Simulation summary

orthorhombic NdRh2Pt3 in Cmmm, no. 65 by PBEsol+U (remark: doubtful) → near-Fermi-level density of states (DOS, window half-width ≈ 0.4 eV) 0.776 states/eV per atom
triclinic ScTeSe in P1, no. 1 by BEEF-vdW → near-Fermi-level density of states (DOS, window half-width ≈ 0.4 eV) 0.394 states/eV per atom, alloy formation enthalpy from the Immm parent compounds ScTe2 and ScSe2 22.02 meV atom⁻¹
cubic Ni3PdGa8 in Pm-3m, no. 221 by LDA (VWN) (remark: doubtful) → near-Fermi-level density of states (DOS, window half-width ≈ 0.4 eV) 0.360 states/eV per atom
tetragonal Sc2TiZnN in P4/mmm, no. 123 by r2SCAN+D3(BJ) → near-Fermi-level density of states (DOS, window half-width ≈ 0.4 eV) 0.488 states/eV per atom
trigonal Hf2Ta3NbC6 in P-3m1, no. 164 by r2SCAN → near-Fermi-level density of states (DOS, window half-width ≈ 0.4 eV) 0.275 states/eV per atom
monoclinic Sc2Ag2AlIn in Pm, no. 6 by r2SCAN+SOC → near-Fermi-level density of states (DOS, window half-width ≈ 0.4 eV) 0.637 states/eV per atom, alloy formation enthalpy from the P-6m2 parent compounds ScAgIn and ScAgAl 12.29 meV atom⁻¹
cubic In4PTe3 in Pm-3m, no. 221 by SCAN → near-Fermi-level density of states (DOS, window half-width ≈ 0.4 eV) 0.310 states/eV per atom
La2Ir2Pd in C2/m by r2SCAN-L → near-Fermi-level density of states (DOS, window half-width ≈ 0.4 eV) 0.583 states/eV per atom
orthorhombic VAu4 in Fmmm, no. 69 by PBEsol → near-Fermi-level density of states (DOS, window half-width ≈ 0.4 eV) 0.652 states/eV per atom
tetragonal Cr8Al3C in P422, no. 89 by r2SCAN → near-Fermi-level density of states (DOS, window half-width ≈ 0.4 eV) 0.834 states/eV per atom
monoclinic ScZrN2 in C2/m, no. 12 by r2SCAN → near-Fermi-level density of states (DOS, window half-width ≈ 0.4 eV) 0.220 states/eV per atom
MgZn3Zr4Rh4 in I4mm, -1.6% uniaxial strain along [001] by optB88-vdW → near-Fermi-level density of states (DOS, window half-width ≈ 0.4 eV) 0.618 states/eV per atom